Within LDA, Cu3Ag2Se4 (P-43m, No. 215) (biaxially strained by -1.6% in the (001) plane) (remark: doubtful) is found to have an electronic DOS in a window of about ±0.2 eV centered on the Fermi energy of 0.717 states/eV per atom.